Simulation summary

Q: What does r2SCAN meta-GGA give for Ta4FeB (P4/mcc)?
A: The E<sub>f</sub> is -0.26 eV atom⁻¹.